Computed values

ωB97M-V/SMD//B3LYP-D4 with no outer waters predicts that the triply charged cation [Ga(C2H3N)(H2O)5]³⁺ in water (octahedral, singlet, ligand bound by 1 N; ligand, in any protonation state: acetonitrile) has a Wiberg bond order between gallium and the coordinating nitrogen of the ligand of 0.47, a min. Ga–O(aqua) Wiberg bond order (WBO) of 0.39 and a largest Ga–water Wiberg bond order of 0.40.